1. reaction Si3H8* + Cl* → SiH3SiH2SiH2* + HCl* on Ru/Si-terminated CsCl-type RuSi(110) precovered with 7.2 Cl per nm², 0.97 nm² of surface per periodic cell: r2SCAN+rVV10//rev-vdW-DF2 (remark: not checked against measurements; the surface itself rearranges; the layer rearranges into a higher form than its reference, and a lower one may exist; it may split as it lands; an adsorbed state may be short-lived) reaction energy (each species adsorbed separately) 1.09 eV
2. anatase TiO2 (I41/amd), Fe on Ti's site, net spin 4 μB at charge 0 and 5 μB at charge -1: r2SCAN meta-GGA (remark: the carrier changes its orbital on the way; the host also self-traps holes; from an extrapolated curve; such barriers missed their lab check, and real ones can be far lower) classical capture barrier from the configuration-coordinate curves (hole capture at charge -1) 0.00 eV
3. diamond cubic Si (Fd-3m), Bi on Si's site next to interstitial C, net spin 1 μB at charge 0 and 0 μB at charge -1: r2SCAN + one-dimensional multiphonon theory with HSE06 coupling (remark: other routes probably dominate; such values missed their lab check badly, and real capture can be far faster) direct multiphonon capture cross-section at 300 K (electron capture at charge 0) 1.5e-15 cm²
4. monoclinic ZrO₂, F–Ge defect pair (F_O–Ge_Zr), charge 0, spin 1/2, on the O site with 3 Zr at a mean 2.09 Å, about C1 symmetry, nucleus: O with 1 Ge at 1.89 Å and 3 Zr at 2.18 to 2.32 Å, 1.89 Å from the atom with the most spin: DD-PBE0 on HSE06 geometries (remark: this charge is never the stable one) isotropic ¹⁷O hyperfine coupling a -31.1 MHz, axial ¹⁷O hyperfine coupling b (A∥ = a + 2b) -7.51 MHz, quadrupole coupling eQVzz/h of ¹⁷O -3.69 MHz, net spin on the atom (in its Voronoi cell) 0.047 electrons